Simulation summary

AgMg2AlTe4 (space group I-42m)
functional: r²SCAN+rVV10
calculated Kane parameter E_p for the transition across the lowest direct bandgap: 3.35 eV

MgNb₃N₄ (space group No. 65)
functional: r²SCAN, from the Fermi surface
average Drude plasma frequency: 5.48 eV

BaCaGe (space group Pnma)
functional: HSE06
formation energy: -0.65 eV atom⁻¹

Y₂ZrO₅ (space group No. 14), temperature: 300
functional: r2SCAN
c-axis lattice thermal conductivity at 300 K from the Boltzmann transport equation with r2SCAN: 1.61 W/(m·K)

Sn₂Te₃ (space group No. 166)
functional: the Boltzmann equation for a metal (r²SCAN, scaled by Ziman's formula, with PBEsol's spin-orbit correction)
Ziman resistivity ρ_e-ph at T = 77 K (r²SCAN plus SOC correction, if any): 19.26 μΩ cm

BaNi5Ge3 (space group Cmcm)
functional: r2SCAN
formation energy: -0.40 eV atom⁻¹

Ba₂LaTaO₆ (space group No. 12)
functional: r²SCAN0, of the electrons alone, at long wavelengths
n_max − n_min: 0.016
index of refraction: 1.976

half-Heusler TiPdSn (space group No. 216)
functional: AMSET without the carriers' screening of phonons (r²SCAN's bands fitted to HSE06's, with spin-orbit coupling)
fraction of hole scattering due to polar phonons in the pure crystal at 600 K: 86 %
AMSET peak σS² along the most favorable axis divided by σS² along the least favorable axis at equal p-type doping and 600 K: 1.0
doping-optimised p-type AMSET power factor along the most favourable axis at 600 K: 94.6 μW/(cm K²)
p-type conductivity at p = 10¹⁹ cm⁻³ and 600 K (AMSET): 41 S/cm
hole mobility at p = 10¹⁹ cm⁻³ and 600 K (AMSET): 25 cm² V⁻¹ s⁻¹

Ac₄GeSe₃ (space group No. 139)
functional: r²SCAN, from the Fermi surface
average Drude plasma frequency: 3.76 eV

MgRhBi (space group No. 136)
functional: r²SCAN+rVV10
bulk modulus: 85 GPa

HfZr3O8 (space group P-1)
functional: HSE06
calculated smallest direct gap: 5.35 eV

beta-gallium(III) nitride
functional: r2SCAN
formation energy: -0.65 eV atom⁻¹
observed: GaN (P63mc): formation enthalpy -37.7 kcal/mol (N2 equilibrium pressure)

Sc₃TiN₄ (space group No. 65), (201) surface plane
functional: r2SCAN
surface energy γ: 1.35 J/m2

Mg₃Ta₂O₈ (space group No. 88)
functional: r2SCAN
magnetic moment: 0.00 μB per atom

Ca₆HfO₈ (space group No. 225)
functional: Boltzmann equation in r²SCAN
off-diagonal share of the lattice thermal conductivity at 300 K from r2SCAN Boltzmann transport: 4.75 %
max-to-min anisotropy ratio of the phonon thermal conductivity at 300 K from r²SCAN BTE calculations: 1.00
lattice thermal conductivity along the least conductive direction at 300 K (r2SCAN): 7.50 W/(m·K)
average phonon broadening relative to mode frequency at 300 K from the BTE with the r2SCAN functional: 1.77 %
direction-averaged lattice contribution to the thermal conductivity at 300 K from Boltzmann transport theory at the r2SCAN level: 7.53 W/(m·K)

Li3MgZn (space group Cmcm), (100) surface
functional: r2SCAN
electron work function: 3.23 eV

BaZn(CO₃)F₂ (space group No. 176)
functional: derived from AMSET without the carriers' screening of phonons (r²SCAN's bands fitted to HSE06's, with spin-orbit coupling), and from the phonons' Boltzmann equation (r²SCAN)
figure of merit zT at 900 K and optimal electron doping, with κ_l scaled from its 300 K value: 0.144

LiTaO₂ (space group No. 194)
functional: BSE on r²SCAN
linear dichroism in O K-edge XAS: 1.28 Mb
redshift of the first oxygen K-edge peak from the conduction band onset by the Bethe-Salpeter equation: 0.6 eV

ZnAlPS (space group No. 160)
functional: r2SCAN
formation energy: -0.87 eV atom⁻¹

In₃S₂ (space group No. 166), spin-orbit: if heavy
functional: r²SCAN with the coupling to phonons
electronic heat capacity coefficient calculated with r2SCAN, after any correction for spin-orbit interaction: 2.97 mJ/(mol K²)

K₂BaSnTe₄ (space group No. 121)
functional: HSE06
formation energy: -1.10 eV atom⁻¹

TeSe₄I (space group No. 12)
functional: vdW-DF-cx
mass density: 5.79 g/cm^3
E_hull (compound itself excluded from the hull): 141 meV per atom
N(E_F): 0.45 per eV per atom

HgBeS₂ (space group No. 122)
functional: HSE06
calculated smallest direct gap: 2.49 eV

ScTiAs (space group No. 129)
functional: PBEsol
mass density: 5.36 g/cm^3
E_hull (compound itself excluded from the hull): -72 meV per atom
N(E_F): 1.02 per eV per atom